{"formula": "LiZrRhPb", "sg": "F-43m", "xc": "optB88-vdW", "calculated smallest direct gap [eV]": 1.753}
{"formula": "Ca2GeF8", "sg": "C2/m", "xc": "EV93", "calculated band gap [eV]": 6.0}